Q: What does HSE06+D3(BJ) give for GeSi₂N₄ in Cc, #9?
A: The calculated largest energy gap near the Fermi level is 4.792 eV and the calculated energy separation between the highest filled and lowest empty states is 4.792 eV.

Q: What does WC give for the B1 titanium carbide (001) surface (film thickness 12.9 Å)?
A: The calculated energy band gap is 0.00 eV.

Task: estimate the r2SCAN meta-GGA result for B on the C site (B_C) (site 1 of 6) in TiSi₅C₆ in P3m1, #156 (with 5.56% boron).
Answer: net spin magnetic moment per cell 1 μB and max. atomic spin moment ms 0.252 μB

Task: estimate the vdW-DF result for the PbSbAsO₆ (112̄0) surface in P312, #149 (film thickness 5.2 Å).
Answer: calculated minimum vertical band gap 2.878 eV

Q: What does GGA-PBEsol give for the (001) surface of CaI2 in Pnnm (11.4 Å film)?
A: The EA is 2.51 eV.

Task: estimate the PBEsol+D3 result for a neutral Ga vacancy in zinc-blende GaP in F-43m (32-atom cell, Ga-rich) (remark: doubtful: it includes the strain energy of another functional's geometry).
Answer: formation enthalpy 4.40 eV

Q: What does GGA-PBE give for the NaNbS₂ (101̄0) surface in P6₃/mmc, #194 (film thickness 8.9 Å)?
A: The electron work function is 3.99 eV.

Task: estimate the PET-MAD-S 1.6 (machine-learned potential) result for In2TeS in Pmn21.
Answer: cell volume per atom 29.3 Å3/atom

Q: What does r2SCAN meta-GGA give for the HfMoN₂ (112̄0) surface in P6̄m2, #187 (film thickness 8.9 Å) (remark: doubtful: it includes the strain energy of another functional's geometry)?
A: The γ_surf is 1.54 J/m2.

Q: What does GGA-PBEsol give for CdHg₄S₅ in R3m, #160?
A: The cell volume per atom is 25.2 Å3/atom.

Q: What does GGA-PBE give for Hg2ZnTe3 in Imm2?
A: The enthalpy of formation is -0.28 eV/atom.

Task: estimate the DFT-LDA result for the (100) surface of α-KHF2 in I4/mcm (5.6 Å film) (remark: doubtful: it includes the strain energy of another functional's geometry).
Answer: γ_surf 0.34 J/m2